We ran r²SCAN+rVV10 on an acetic acid molecule adsorbed on the bare (110) surface of GaP (intact molecule, surface coverage 0.80 nm^-2) and found that its shortest adsorbate–surface O–Ga distance is 2.02 Å, its largest-magnitude change in C-O bond length on adsorption (signed) is -0.048 Å, its largest-magnitude change in O-H bond length on adsorption (signed) is 0.032 Å and its largest C-C bond length change upon adsorption is -0.013 Å.
We ran r²SCAN+rVV10 on EtSH adsorbed on zinc-blende ZnS(110), with one H2S for each top Zn, a third of them split into SH and H (intact molecule, surface coverage 0.82 nm^-2) (remark: not checked against measurements; at best metastable, as a reacted form is lower in r2SCAN+rVV10) and found that its energy of adsorption, negative when adsorption is favorable is -0.42 eV.
When Cd on W's site in free-standing monolayer 2H-WS2 is calculated with dielectric-dependent range-separated hybrid r²SCAN, the most stable charge state for E_F at midgap is 0.00 e, the stable charge state, max. is 1 e and the minimum stable charge state is -2 e.
When the gas-phase abstraction ScCp2Cl + CH3 → ScCp2 + CH3Cl is calculated with PBE0-D3(BJ)//ωB97X-D3(BJ) (remark: the same calculation in ωB97M-V missed its lab check on transition metals' reaction enthalpies), the enthalpy of reaction at 298 K is 127.4 kJ/mol.
We ran DFT (r2SCAN) on the point defect Ag_Si in HfO4Si (I41/amd, tetragonal) and found that its closest silver–oxygen distance, charge state +1 is 1.89 Å, its distance of the Ag atom from the lattice site, charge +1 is 1.03 Å, its closest silver–oxygen distance, charge state 0 is 1.88 Å, its distance of the Ag atom from the lattice site, charge 0 is 0.48 Å, its closest silver–oxygen distance, charge state -1 is 1.88 Å and its distance of the Ag atom from the lattice site, charge -1 is 0.61 Å.
When the ligand transfer F* + SiCl3(CH3) → Cl* + SiFCl2(CH3), which hands Cl to a top Li atom (originally bonded to 5 F) on LiF(100) slab (simulation cell with a 1.18 nm² cross-section parallel to the surface) is calculated with r²SCAN+rVV10, the zero-point energy correction to the activation barrier, relative to the adsorbed state is 0.03 eV, the ΔZPE of the transition state relative to the separated reactants is 0.04 eV and the zero-point correction to the adsorption energy before reaction is 0.01 eV.
We ran hybrid DFT (HSE06) on Pt on Ga's site in zinc-blende GaAs (F-43m) (charge -2, spin 1/2, about Cs symmetry, nucleus: Pt with 4 As at 2.41 to 2.42 Å, part of the defect and with the most spin) and found that its integrated spin magnetization in the atom's Voronoi volume is 0.434 electrons, its l = 0 projected spin population in the atom's PAW sphere is 0.003 electrons, its local p-channel spin population (PAW-sphere projection) is 0.015 electrons and its d-projected spin magnetization within the atom's PAW sphere is 0.306 electrons.
When the reaction CoCp(CO)2* → Co(cyclo[CCHCHCHCH])(CO)2* + H* on Co/Si-terminated CoSi(100) precovered with 6.4 Cl per nm² (1.56 nm² of surface per periodic cell) is calculated with rev-vdW-DF2 (remark: this method missed its lab check on clean surfaces' barriers), the change in apparent activation energy relative to the clean surface, both measured from the gas phase is 1.54 eV.
We ran DFT (r2SCAN) on an O atom (bonded to 1 Ga and 2 Zn; 3.45 Å from the defect) at an O vacancy (charge +2; the missing O was bonded to 2 Ga and 1 Zn; nearest metals Zn at 2.6 Å, Zn at 3.0 Å, Ga at 3.1 Å, Ga at 3.2 Å and Ga at 3.6 Å) in gallium zinc oxide (amorphous, 2 Ga per 1 Zn) (remark: not checked against measurements; a learned potential made the glass; without the cell's charged background, about 0.2 eV higher per unit of positive charge; with the core hole its sign may differ) and found that its initial-state O 1s binding energy relative to the average for oxygen in the defect-free film is -0.74 eV and its initial-state O 1s core-level binding energy shift relative to the same atom in the defect-free structure is -0.03 eV.
When Pbcn-phase Hf0.5Zr0.5O2 (coherent with the (011) plane of the polar phase at +3% biaxial strain, in its own most stable orientation, one SQS supercell (Hf16Zr16O64)) is calculated with r²SCAN+rVV10 (remark: not checked against measurements), the shortest edge length of the pseudo-cubic unit cell is 4.827 Å, the intermediate axis length of the pseudocubic unit cell is 5.408 Å and the max(a_pc, b_pc, c_pc) is 5.667 Å.
When interstitial H near the a-HfO2/a-Al2O3 interface (d = 2.7 Å from interface 1 into a-HfO2, bonding: 1 O (q = +1), 2 Hf (q = -1)) is calculated with TASK (remark: one site in one model; a metastable level in HSE06; includes a wider rearrangement of the stack; the H stays a proton, with its electrons on the stack's own atoms; its depth differs with its charge; the same calculation in HSE06 missed its lab check), the +1/0 CTL referenced to the VBM of amorphous HfO2 is 4.66 eV.
We ran ωB97M-V//ωB97X-D3(BJ) on the homogeneous gas-phase protolytic reaction between MoHF5 and H2 producing MoH2F4 and HF (remark: this method missed its lab check on transition metals' reaction enthalpies; a species has a lower, rearranged form) and found that its enthalpy of reaction at 298 K is 35.2 kJ/mol, its ΔG_rxn (100 °C, 1 bar) is 25.1 kJ/mol, its ΔG_rxn (200 °C, 1 bar) is 22.5 kJ/mol, its ΔG_rxn (300 °C, 1 bar) is 20.0 kJ/mol and its ΔG_rxn (400 °C, 1 bar) is 17.6 kJ/mol.